1. CHf$_{2}$In$_{2}$Ti$_{4}$(101) surface (space group I4/mmm), 9.8 Å film: DFT (r2SCAN) (remark: doubtful: the cells may differ in a second way, such as a distortion that only some of them made, so their differences needn't come from the stated change) surface energy 1.7 J/m2
2. LiRbSe(100) surface (space group P4/nmm), 16.0 Å film: DFT (LDA) (remark: doubtful: it includes the strain energy of another functional's geometry) surface energy 0.4 J/m2
3. AlAs$_{5}$B$_{2}$Ga$_{2}$ (space group R3m), neutral vacancy on the As sublattice (next to 4 B), 30-atom cell: DFT (r2SCAN) mean outward shift of the defect site's first shell of neighbours 0.454 Å, largest shift of a host atom 0.558 Å
4. Zr2N2S (space group P-3m1), (11-20) surface, 3.6 Å film: DFT-PBEsol surface energy 1.6 J/m2
5. In$_{5}$Ti$_{2}$ (space group P4/mbm), Hg substitutional on In (site 1 of 2), 1 in 20: DFT (LDA) (remark: doubtful: it includes the strain energy of another functional's geometry) substitution energy -0.5 eV
6. gamma2-Al$_{8}$Mn$_{5}$, Zn substitutional on Mn (next to 6 Al and 6 Mn), 1 in 10: DFT (r2SCAN) lattice constant a 12.95 Å, lattice constant c 7.832 Å, mean distance from the doped site to its 12 nearest neighbours 2.686 Å, change in volume per atom 2.135 %
7. Co3Ga4 (space group R-3m), (0001) surface, 6.4 Å film: hybrid DFT (HSE06) (remark: doubtful) work function 4.4 eV
8. S$_{2}$Se$_{2}$VW (space group P1), neutral vacancy on the Se sublattice (site 2 of 4), 24-atom cell, from the pure elements: HSE06+D3(BJ) (remark: doubtful: it includes the strain energy of another functional's geometry) formation energy 3.2 eV